Simulation summary

hybrid DFT (HSE06) run on RbTlPdI₄ (No. 47) finished: computed minimum direct energy gap = 1.68 eV, computed electronic band gap E_g with SOC included = 1.53 eV